r2SCAN+rVV10 gives LiRh₂Bi (Fm3̄m) a density of 11.39 g/cm³, an energy above competing phases of 9 meV/atom, a cohesive energy of 4.24 eV/atom and a states at Fermi level of 0.50 per eV per atom.
r2SCAN meta-GGA predicts that cubic zirconia has a shear modulus of 116 GPa and a Young's modulus of 302 GPa. Measurements on it find a Young's modulus of 210 GPa (cubic). Measurements on ZrO2 (monoclinic, P21/c) find a shear modulus of 97 GPa (polycrystal, extrapolated to zero porosity).
r2SCAN meta-GGA gives V₂RhC (P6₃/mmc) a density of 7.92 g/cm³, an energy above competing phases of 14 meV/atom, a cohesive energy of 6.15 eV/atom and a states at Fermi level of 0.77 per eV per atom.
r2SCAN meta-GGA gives TaSi (Immm) a formation energy of -0.49 eV per atom.